Ru8Zn3Te19 (Cmc21, #36); r2SCAN+rVV10; shear modulus μ 56 GPa; elastic modulus 143 GPa
SnW4Ta4Ti (R3m, #160); DFT (r2SCAN); shear modulus μ 80 GPa; elastic modulus 215 GPa
AlSi4C4N (R3m); r2SCAN+rVV10; shear modulus μ 182 GPa; elastic modulus 430 GPa
PtOsZr2Sb2 (P-4m2, #115); DFT (r2SCAN); shear modulus μ 71 GPa; elastic modulus 185 GPa